* hexagonal Co (space group No. 191), (0001)-oriented surface, film thickness 8.8 Å: optPBE-vdW magnetic moment per atom 1.67 μB per atom
* hexagonal Y6MnSn2 (space group No. 189), (10-10)-oriented surface, film thickness 20.9 Å: optB88-vdW magnetic moment per atom 0.00 μB per atom
* rhombohedral CoPd2Ni4 (space group No. 160): r²SCAN magnetic moment per atom 0.84 μB per atom
* RhPt4, (110) slab, approx. thickness: 9 Å, orientation: {210} (parent cubic basis), substitution: Ni for outermost Pt: HLE17 magnetic moment per atom 0.71 μB per atom
* PtCu2, (001) slab, about 11 Å thick, with nickel in place of the outermost copper: MS1 magnetic moment per atom 0.26 μB per atom
* monoclinic Nb2CrMn3Ru6 (space group No. 12): BEEF-vdW magnetic moment per atom 1.07 μB per atom
* double perovskite MgLa2RhO6: SOGGA magnetic moment per atom 0.10 μB per atom
* monoclinic In2V2O7 (space group No. 12), (110)-oriented surface, film thickness 5.1 Å: HSE magnetic moment per atom 0.14 μB per atom